| Crystal | Symmetry | System | Method | Result |
|---|---|---|---|---|
| tetragonal SnIn2Te | I-42d, No. 122 | - | r2SCAN+rVV10 | crystal density 5.51 g/cm^3; energy relative to competing phases 21 meV/atom; cohesive energy 3.02 eV atom⁻¹ |
| triclinic In2Na2K8OS7 | P1, No. 1 | - | r2SCAN+rVV10 | ΔEf -1.32 eV atom⁻¹ |
| (0001)-oriented trigonal Pd3Ni surface | P-3m1, No. 164 | slab: large | RPBE | E_ads(H) from RPBE -0.29 eV; E_ads(S) from RPBE -1.00 eV; RPBE adsorption energy of H relative to that of S 0.70 eV |
| tetragonal AlK2F5 | P4/mmm, No. 123 | - | r²SCAN | net magnetization 0.00 Bohr magnetons per atom |